Relaxed structures from a DFT study of these cases:
- the reaction Sn* + CO(g) → Sn(CO)* at a top Sn atom (originally bonded to 5 O and 1 F) on fluorinated rutile SnO2(110), with 9.3 F per nm²
- the reaction Sn(CO)* + 4 F* → Sn vacancy + SnF4(CO)(g) at a top Sn atom (originally bonded to 5 O and 1 F) on fluorinated rutile SnO2(110), with 9.3 F per nm²
- the reaction Sn* + 4 F* → Sn vacancy + SnF4(g) at a top Sn atom (originally bonded to 5 O and 1 F) on fluorinated rutile SnO2(110), with 9.3 F per nm²
- the reaction Sn* + 4 F* + CO(g) → Sn vacancy + SnF4(CO)(g) at a top Sn atom (originally bonded to 5 O and 1 F) on fluorinated rutile SnO2(110), with 9.3 F per nm²
- a top Sn atom (originally bonded to 5 O and 1 F) carrying 1 CO on fluorinated rutile SnO2(110), with 9.3 F per nm²

They can include metastable forms and reference structures, such as a clean host or a free molecule. Learned potentials proposed many of the starting structures, and made any amorphous part.

A slab (CF24O85Sn48), relaxed in r2SCAN+rVV10 with the first 78 atoms held:
158
Lattice="11.7086 0 0 4.0184 10.9974 0 0 0 35" pbc="T T F"
F 2.622 1.834 6.001
F 5.241 3.667 6.001
F 7.865 5.499 6.001
F 10.487 7.33 6.001
F 13.108 9.16 6
F 4.019 10.996 6
F 7.162 0.92 6.77
F 9.783 2.751 6.77
F 12.404 4.586 6.769
F 3.317 6.419 6.77
F 5.939 8.251 6.77
F 8.559 10.085 6.769
Sn 11.705 0.003 7.896
Sn 2.618 1.837 7.897
Sn 5.239 3.67 7.898
Sn 7.86 5.502 7.898
Sn 10.481 7.336 7.897
Sn 13.102 9.168 7.897
O 9.626 0.187 8.003
O 4.697 1.655 8.011
O 12.247 2.02 8.004
O 7.318 3.487 8.01
O 3.159 3.853 8.006
O 9.939 5.321 8.011
O 5.781 5.686 8.006
O 12.56 7.154 8.012
O 8.402 7.519 8.005
O 3.473 8.987 8.01
O 11.023 9.352 8.005
O 6.094 10.82 8.011
Sn 5.851 0.004 8.1
Sn 8.472 1.837 8.101
Sn 11.093 3.67 8.098
Sn 13.714 5.503 8.1
Sn 4.627 7.336 8.1
Sn 7.248 9.169 8.099
O 7.161 0.921 9.353
O 9.782 2.755 9.352
O 12.402 4.587 9.352
O 3.316 6.42 9.352
O 5.937 8.254 9.352
O 8.558 10.087 9.352
O 11.704 0.006 9.982
O 2.617 1.838 9.983
O 5.239 3.671 9.983
O 7.86 5.503 9.983
O 10.481 7.336 9.983
O 13.102 9.17 9.983
Sn 1.308 0.92 11.277
Sn 3.929 2.753 11.277
Sn 6.55 4.586 11.278
Sn 9.171 6.419 11.278
Sn 11.792 8.252 11.277
Sn 14.413 10.085 11.277
O 9.217 0.772 11.363
Sn 7.162 0.921 11.416
O 5.106 1.071 11.364
O 11.839 2.604 11.364
Sn 9.783 2.753 11.415
O 7.727 2.903 11.363
O 2.751 4.437 11.364
Sn 12.404 4.586 11.414
O 10.348 4.736 11.364
O 5.373 6.27 11.362
Sn 3.317 6.42 11.415
O 12.969 6.569 11.362
O 7.994 8.103 11.363
Sn 5.938 8.252 11.415
O 3.882 8.402 11.363
O 10.614 9.936 11.362
Sn 8.559 10.085 11.415
O 6.503 10.235 11.362
O 11.706 0.004 12.594
O 2.618 1.837 12.595
O 5.239 3.671 12.595
O 7.86 5.504 12.595
O 10.482 7.336 12.595
O 13.102 9.169 12.594
O 12.414 4.58 13.446
O 5.94 8.246 13.446
O 7.144 0.932 13.466
O 9.765 2.765 13.456
O 3.324 6.416 13.452
O 8.557 10.104 13.455
Sn 11.692 -0.001 14.637
Sn 2.608 1.836 14.63
Sn 5.237 3.671 14.631
Sn 7.868 5.506 14.631
Sn 13.099 9.173 14.621
O 9.644 0.168 14.654
O 4.665 1.688 14.699
O 12.254 1.98 14.683
O 7.297 3.525 14.697
Sn 11.096 3.674 14.742
O 3.18 3.818 14.686
O 9.927 5.365 14.706
O 5.813 5.652 14.687
O 12.539 7.182 14.658
Sn 10.492 7.352 14.65
O 8.436 7.485 14.693
O 3.456 9.017 14.675
Sn 7.25 9.169 14.747
O 11.04 9.332 14.657
O 6.056 10.85 14.704
Sn 5.854 0.014 14.808
Sn 8.454 1.831 14.781
Sn 13.715 5.507 14.768
Sn 4.632 7.334 14.772
O 5.965 8.238 16.05
O 7.172 0.927 16.128
O 9.782 2.767 16.055
O 12.393 4.586 16.054
O 3.328 6.401 16.059
O 8.554 10.055 16.055
O 13.092 9.191 16.636
O 2.552 1.863 16.686
O 5.248 3.668 16.689
O 7.898 5.497 16.702
O 10.524 7.413 16.733
O 15.645 10.992 16.72
F 9.249 0.782 17.863
Sn 1.258 0.923 17.936
O 4.989 1.104 17.877
Sn 3.896 2.764 17.924
Sn 6.557 4.59 17.936
Sn 9.193 6.478 17.935
O 11.828 2.598 18.028
O 7.73 2.925 18.031
O 2.766 4.402 18.025
O 5.422 6.226 18.026
O 12.965 6.592 18.027
Sn 11.85 8.326 18.044
O 3.934 8.358 17.981
Sn 14.438 9.933 17.976
O 6.436 10.268 18.026
Sn 9.789 2.879 18.085
Sn 12.424 4.615 18.136
O 10.338 4.825 18.079
Sn 3.331 6.397 18.149
O 8.022 8.094 18.056
Sn 5.964 8.228 18.136
O 10.595 9.987 18.113
Sn 8.51 10.11 18.125
Sn 7.021 0.983 18.295
F 5.178 3.754 19.235
F 11.638 0.039 19.267
F 2.577 1.839 19.257
F 7.892 5.497 19.259
F 10.466 7.364 19.302
O 13.136 9.233 19.258
F 9.692 2.448 19.938
F 6.365 1.63 20.006
F 12.369 4.53 20.035
F 3.364 6.364 20.046
F 5.959 8.256 20.037
F 8.533 10.192 20.027
C 8.217 0.251 20.35
O 8.448 0.088 21.436

A slab (CF24O85Sn48), relaxed in r2SCAN+rVV10 with the first 78 atoms held:
158
Lattice="11.7086 0 0 4.0184 10.9974 0 0 0 35" pbc="T T F"
F 2.622 1.834 6.001
F 5.241 3.667 6.001
F 7.865 5.499 6.001
F 10.487 7.33 6.001
F 13.108 9.16 6
F 4.019 10.996 6
F 7.162 0.92 6.77
F 9.783 2.751 6.77
F 12.404 4.586 6.769
F 3.317 6.419 6.77
F 5.939 8.251 6.77
F 8.559 10.085 6.769
Sn 11.705 0.003 7.896
Sn 2.618 1.837 7.897
Sn 5.239 3.67 7.898
Sn 7.86 5.502 7.898
Sn 10.481 7.336 7.897
Sn 13.102 9.168 7.897
O 9.626 0.187 8.003
O 4.697 1.655 8.011
O 12.247 2.02 8.004
O 7.318 3.487 8.01
O 3.159 3.853 8.006
O 9.939 5.321 8.011
O 5.781 5.686 8.006
O 12.56 7.154 8.012
O 8.402 7.519 8.005
O 3.473 8.987 8.01
O 11.023 9.352 8.005
O 6.094 10.82 8.011
Sn 5.851 0.004 8.1
Sn 8.472 1.837 8.101
Sn 11.093 3.67 8.098
Sn 13.714 5.503 8.1
Sn 4.627 7.336 8.1
Sn 7.248 9.169 8.099
O 7.161 0.921 9.353
O 9.782 2.755 9.352
O 12.402 4.587 9.352
O 3.316 6.42 9.352
O 5.937 8.254 9.352
O 8.558 10.087 9.352
O 11.704 0.006 9.982
O 2.617 1.838 9.983
O 5.239 3.671 9.983
O 7.86 5.503 9.983
O 10.481 7.336 9.983
O 13.102 9.17 9.983
Sn 1.308 0.92 11.277
Sn 3.929 2.753 11.277
Sn 6.55 4.586 11.278
Sn 9.171 6.419 11.278
Sn 11.792 8.252 11.277
Sn 14.413 10.085 11.277
O 9.217 0.772 11.363
Sn 7.162 0.921 11.416
O 5.106 1.071 11.364
O 11.839 2.604 11.364
Sn 9.783 2.753 11.415
O 7.727 2.903 11.363
O 2.751 4.437 11.364
Sn 12.404 4.586 11.414
O 10.348 4.736 11.364
O 5.373 6.27 11.362
Sn 3.317 6.42 11.415
O 12.969 6.569 11.362
O 7.994 8.103 11.363
Sn 5.938 8.252 11.415
O 3.882 8.402 11.363
O 10.614 9.936 11.362
Sn 8.559 10.085 11.415
O 6.503 10.235 11.362
O 11.706 0.004 12.594
O 2.618 1.837 12.595
O 5.239 3.671 12.595
O 7.86 5.504 12.595
O 10.482 7.336 12.595
O 13.102 9.169 12.594
O 7.179 0.935 13.446
O 8.544 10.08 13.447
O 9.792 2.763 13.451
O 12.385 4.577 13.463
O 3.317 6.42 13.451
O 5.937 8.253 13.458
Sn 11.701 0.01 14.637
Sn 2.621 1.831 14.632
Sn 5.233 3.677 14.626
Sn 7.863 5.503 14.634
Sn 10.484 7.326 14.634
Sn 13.1 9.179 14.63
Sn 5.852 -0.001 14.711
O 9.65 0.153 14.679
O 4.68 1.687 14.682
O 12.283 1.982 14.69
O 7.284 3.527 14.685
O 3.177 3.816 14.689
O 9.914 5.356 14.698
O 5.805 5.659 14.689
O 12.539 7.199 14.696
O 8.428 7.491 14.689
O 3.447 9.02 14.697
O 11.041 9.309 14.679
O 6.07 10.845 14.694
Sn 8.502 1.869 14.791
Sn 11.077 3.649 14.833
Sn 13.704 5.502 14.752
Sn 4.623 7.337 14.774
Sn 7.247 9.166 14.78
O 7.178 0.858 16.003
O 9.782 2.737 16.113
O 12.384 4.645 16.065
O 3.308 6.414 16.056
O 5.941 8.252 16.074
O 8.583 10.093 16.062
O 11.685 0.007 16.708
O 2.647 1.8 16.698
O 5.218 3.685 16.687
O 7.867 5.528 16.699
O 10.476 7.337 16.716
O 13.082 9.207 16.709
O 7.676 2.894 17.827
O 11.874 2.609 17.874
Sn 3.92 2.766 17.93
Sn 6.563 4.575 17.928
Sn 1.282 0.947 17.961
Sn 7.163 0.945 18.009
O 2.775 4.408 18.038
O 5.398 6.23 18.037
Sn 9.169 6.414 17.974
Sn 11.797 8.252 17.951
O 3.85 8.419 18.025
Sn 14.414 10.085 17.966
O 6.489 10.282 18.049
O 5.112 1.121 18.083
Sn 12.4 4.58 18.133
Sn 3.32 6.412 18.139
O 12.944 6.603 18.057
O 8.029 8.09 18.073
O 10.661 9.943 18.122
Sn 8.549 10.094 18.14
O 9.191 0.726 18.202
O 10.302 4.748 18.183
Sn 5.931 8.255 18.151
Sn 9.788 2.747 18.55
F 2.632 1.848 19.279
F 5.266 3.637 19.276
F 7.797 5.568 19.271
F 10.482 7.371 19.294
F 13.104 9.152 19.303
F 4.109 10.845 19.264
F 10.78 2.004 20.044
F 12.423 4.546 20.035
F 3.326 6.414 20.041
F 8.674 10.209 20.048
F 8.588 3.17 20.07
F 5.949 8.266 20.051
C 7.103 1.122 20.41
O 7.007 1.132 21.522

A slab (CF24O85Sn48), relaxed in r2SCAN+rVV10 with the first 78 atoms held:
158
Lattice="11.7086 0 0 4.0184 10.9974 0 0 0 35" pbc="T T F"
F 2.622 1.834 6.001
F 5.241 3.667 6.001
F 7.865 5.499 6.001
F 10.487 7.33 6.001
F 13.108 9.16 6
F 4.019 10.996 6
F 7.162 0.92 6.77
F 9.783 2.751 6.77
F 12.404 4.586 6.769
F 3.317 6.419 6.77
F 5.939 8.251 6.77
F 8.559 10.085 6.769
Sn 11.705 0.003 7.896
Sn 2.618 1.837 7.897
Sn 5.239 3.67 7.898
Sn 7.86 5.502 7.898
Sn 10.481 7.336 7.897
Sn 13.102 9.168 7.897
O 9.626 0.187 8.003
O 4.697 1.655 8.011
O 12.247 2.02 8.004
O 7.318 3.487 8.01
O 3.159 3.853 8.006
O 9.939 5.321 8.011
O 5.781 5.686 8.006
O 12.56 7.154 8.012
O 8.402 7.519 8.005
O 3.473 8.987 8.01
O 11.023 9.352 8.005
O 6.094 10.82 8.011
Sn 5.851 0.004 8.1
Sn 8.472 1.837 8.101
Sn 11.093 3.67 8.098
Sn 13.714 5.503 8.1
Sn 4.627 7.336 8.1
Sn 7.248 9.169 8.099
O 7.161 0.921 9.353
O 9.782 2.755 9.352
O 12.402 4.587 9.352
O 3.316 6.42 9.352
O 5.937 8.254 9.352
O 8.558 10.087 9.352
O 11.704 0.006 9.982
O 2.617 1.838 9.983
O 5.239 3.671 9.983
O 7.86 5.503 9.983
O 10.481 7.336 9.983
O 13.102 9.17 9.983
Sn 1.308 0.92 11.277
Sn 3.929 2.753 11.277
Sn 6.55 4.586 11.278
Sn 9.171 6.419 11.278
Sn 11.792 8.252 11.277
Sn 14.413 10.085 11.277
O 9.217 0.772 11.363
Sn 7.162 0.921 11.416
O 5.106 1.071 11.364
O 11.839 2.604 11.364
Sn 9.783 2.753 11.415
O 7.727 2.903 11.363
O 2.751 4.437 11.364
Sn 12.404 4.586 11.414
O 10.348 4.736 11.364
O 5.373 6.27 11.362
Sn 3.317 6.42 11.415
O 12.969 6.569 11.362
O 7.994 8.103 11.363
Sn 5.938 8.252 11.415
O 3.882 8.402 11.363
O 10.614 9.936 11.362
Sn 8.559 10.085 11.415
O 6.503 10.235 11.362
O 11.706 0.004 12.594
O 2.618 1.837 12.595
O 5.239 3.671 12.595
O 7.86 5.504 12.595
O 10.482 7.336 12.595
O 13.102 9.169 12.594
O 7.172 0.924 13.427
O 8.528 10.059 13.434
O 9.796 2.767 13.471
O 12.414 4.555 13.46
O 3.333 6.404 13.451
O 5.957 8.227 13.455
O 9.638 0.155 14.645
O 4.645 1.678 14.627
Sn 2.604 1.837 14.633
Sn 5.254 3.649 14.63
Sn 7.874 5.505 14.631
O 12.545 7.166 14.632
Sn 10.502 7.347 14.647
O 3.483 9.018 14.642
Sn 13.127 9.148 14.642
Sn 11.687 -0.001 14.659
O 12.26 1.976 14.727
O 7.315 3.526 14.661
O 3.198 3.812 14.718
O 9.932 5.361 14.703
O 5.817 5.635 14.712
O 8.441 7.485 14.721
O 11.059 9.335 14.68
O 6.051 10.846 14.717
Sn 9.844 10.99 14.678
Sn 8.485 1.841 14.76
Sn 11.096 3.673 14.808
Sn 2.016 5.495 14.764
Sn 4.635 7.323 14.772
Sn 7.235 9.159 14.78
O 6.974 1.081 15.94
O 8.556 10.112 16.03
O 9.78 2.745 16.129
O 12.439 4.572 16.074
O 3.334 6.401 16.062
O 5.948 8.229 16.069
O 2.633 1.812 16.709
O 5.305 3.598 16.708
O 7.926 5.44 16.703
O 10.563 7.376 16.715
O 13.242 9.048 16.655
O 11.625 0.018 16.777
F 8.934 0.511 17.274
Sn 7.058 0.914 17.932
Sn 3.928 2.759 17.947
Sn 6.598 4.562 17.947
Sn 9.241 6.431 17.923
O 10.614 9.945 17.918
Sn 1.32 0.886 17.965
O 2.82 4.399 18.048
O 10.399 4.797 17.997
O 5.441 6.198 18.031
O 8.045 8.041 18.011
Sn 11.904 8.302 18.002
O 6.539 10.237 17.998
O 11.905 2.582 18.092
O 7.734 2.82 18.123
O 13 6.575 18.079
O 3.923 8.39 18.061
Sn 8.563 10.036 18.108
Sn 14.427 10.046 18.109
O 5.064 1.104 18.159
Sn 12.462 4.599 18.16
Sn 3.354 6.419 18.153
Sn 5.964 8.222 18.155
Sn 9.852 2.819 18.251
F 10.03 0.979 19.172
F 2.64 1.82 19.286
F 5.3 3.635 19.284
F 7.91 5.484 19.25
F 10.497 7.373 19.273
O 13.005 9.37 19.278
F 4.359 10.739 19.329
F 8.778 10.083 20.013
F 9.528 3.282 20.083
F 12.427 4.535 20.061
F 3.416 6.339 20.053
F 6.082 8.215 20.052
C 7.593 0.564 20.216
O 7.743 0.428 21.313
